Task: estimate the transition-state theory on rev-vdW-DF2//r2SCAN+rVV10 (no better than guessing on published processes) result for the initial uptake of isopropoxodimethylaluminium after the inhibitor (dimethylamino)trimethylsilane (100 Pa; a layer with a one-molecule gap in each cell wherever it stays) on clean Cu(111) compared with amorphous SiO₂ with an OH density of 4.1 nm⁻² (precursor at 10 Pa) (remark: this method missed its lab check on sticking probabilities; first steps on ideal surfaces, not a film's selectivity; one patch of a glass that a learned potential made; the limits are for a further step that takes 1 s or no time; the reference surface relaxed to a lower form; the slab has a lower form; this approach missed its lab check on selectivity; uptake on Cu(111) may be too high; uptake on SiO2 is rough).
Answer: lower limit of log10 of the uptake rate on Cu(111) over that on SiO2 (250 °C) 1.2 and upper limit of log10 of the uptake rate on Cu(111) over that on SiO2 (250 °C) 2.5